Calculated properties

Crystal	System	Functional	Remark	Result
the aqueous cleavage of the Si-Ge bond of SiH2(OH)-GeH3 (a cluster model of SiGe) by F⁻	3 further explicit waters, etchant at 1 mol/L, associative path	ωB97M-V/SMD//B3LYP-D4	this method missed its lab check; no saddle was found, so a constrained structure stands in for it	Gibbs energy of activation Δ‡G for TS1 measured from the isolated reactants (formation of the Si-F bond, 25 °C) 31.6 kJ/mol
amorphous phase of Nb2O5	reaction Nb-O + NH3 → Nb-NH2 + H-O of one molecule with one Nb-O bond, attack on Nb bonded to 5 O, cleaving one 1.86 Å bond to O that bridges 2 Nb at 110°, site chosen for low product energy	r2SCAN on r2SCAN+rVV10 geometries	barely checked against measurements; a learned potential made the glass; other bonds change too; probably about 0.2 eV too low, to judge by coupled cluster on molecules; the search is unsure in glasses with a metal; the attacked bond doesn't fully break	activation energy E_a from the lowest-energy pre-reaction state at the bond 1.11 eV
baddeleyite-type hafnia	carbon-for-oxygen substitution next to a lanthanum-for-hafnium substitution, charge +2, spin 1/2, on the O site with 3 Hf at a mean 2.08 Å, about C1 symmetry, nucleus: O with 1 C at 1.40 Å and 3 Hf at 2.22 to 2.39 Å, 1.4 Å from the atom with the most spin	DFT-HSE06	-	¹⁷O A-tensor eigenvalue of smallest magnitude 0.27 MHz; ¹⁷O A-tensor eigenvalue of intermediate magnitude 1.77 MHz; ¹⁷O HFC principal value A_ii (greatest in magnitude) -55.0 MHz; core-polarisation term of the isotropic ¹⁷O HFCC 13.7 MHz
amorphous In-Zn-O with In:Zn = 1:2	In atom (bonded to 6 O at 2.08 to 2.25 Å), quenched, defect-free, sample ID 5	HSE06 on r2SCAN geometries	such values missed their lab check, which had only other elements; a learned potential made the glass	C_Q (e²qQ/h) of ¹¹⁵In -163 MHz
amorphous Ga-Zn-O with Ga:Zn = 2:1	O atom (bonded to 2 Ga at 1.79 Å), quenched, defect-free, sample ID 7	HSE06 on r2SCAN geometries	such values missed their lab check; a learned potential made the glass	¹⁷O quadrupolar coupling constant C_Q -5.40 MHz
Bi interstitial in a-Ru80P20	largest interstitial voids as initial sites, relaxed, arithmetic mean over sites	DFT-r2SCAN	a learned potential made the glass	net Bader charge on Bi in the relaxed resting position 0.48 e; V_B(Bi), relaxed site 18.5 Å3; magnetic moment of Bi at its equilibrium site 0 μ_B; shortest interatomic distance from Bi after relaxation 2.62 Å
α-cristobalite SiO2(101) with 4.9 F per nm² and adsorbed CF4	intact molecule, surface coverage 0.61 nm^-2	rev-vdW-DF2//r2SCAN+rVV10	not checked against measurements	adsorption energy, negative when adsorption is favourable -0.16 eV
Ge vacancy near the SiO2/Si0.5Ge0.5(001) interface (Si0.5Ge0.5 strained to Si)	depth in Si0.5Ge0.5 = 9.0 Å relative to interface 2, first-shell neighbours 2×Ge, 2×Si	DFT-HSE06	one site in one model; a nearby site is lower; a lower state of another sort isn't counted; not converged with the cell's size; this method missed its lab check; includes rebonding	vertical transition level relative to the valence band maximum of Si0.5Ge0.5, q = -1 → -2 0.72 eV; ionic relaxation energy in charge state -2 after a vertical transition from charge state -1 0.31 eV; vertical transition level relative to the valence band maximum of Si0.5Ge0.5, q = -2 → -1 0.19 eV; ionic relaxation energy in charge state -1 after a vertical transition from charge state -2 0.22 eV; mass-weighted distortion ΔQ (-1/-2) 9.0 amu^½ Å
a single Co adatom on two layers of pseudomorphic Cu on Ru(0001)	-	r2SCAN+rVV10	the added element's arrangement is assumed	d_min(adatom–Cu) at the saddle point of the lowest-energy hopping path 2.32 Å; adatom z coordinate at the saddle point of the easiest hop, with the clean surface's topmost atom at z = 0 1.63 Å; Bader charge in the transition state (TS) of the easiest hop 0.13 e; unsigned Hirshfeld spin moment of the adatom in the transition state for the easiest hop 2.15 μ_B
monoclinic zirconium dioxide	chlorine-for-oxygen substitution next to a fluorine-for-oxygen substitution, charge +1, spin 1/2, on the O site with 3 Zr at a mean 2.09 Å and the O site with 3 Zr at a mean 2.09 Å, about C1 symmetry, nucleus: Zr with 7 O at 2.05 to 2.28 Å, 3.18 Å from the atom with the most spin	r2SCAN on HSE06 geometries	hardly checked against measurements for such a metal; much of the isotropic part may be the PAW potential's error; the isotropic part is numerically unsure by about 3 MHz; the orbital term is left out, and may be large; the isotropic part lacks core polarization; in a test radical the isotropic part was over 25% off the all-electron value	⁹¹Zr Fermi contact term A_iso 21.3 MHz
rhombohedral bismuth(III) selenide	cobalt at an interstitial site	r2SCAN+rVV10	-	Bader charge of the Co atom in charge state +2 0.77 e; Bader charge of the Co atom in charge state +1 0.61 e
the aqueous cleavage of the Hf-O bond of Hf(OH)3-OHf(OH)3 (a cluster model of HfO2) by H3PO4	no further explicit waters, etchant at 1 mol/L, a path on which the metal first binds the new group	LC-ωPBE-D3(BJ)/SMD//B3LYP-D4	this method missed its lab check; the metal has fewer neighbors than in many solids, so may react far more easily than its film; the metal may hold too few waters; ωB97M-V's barriers on metals are below measured ones; forms with a further bridge, which can be much lower, were left out	effective activation Gibbs energy at 25 °C (maximum rise above the lowest preceding minimum, reactants and off-path minima included) 63.4 kJ/mol; log10 k (Eyring, per bond, k in s⁻¹, 25 °C, 1 M etchant) 1.7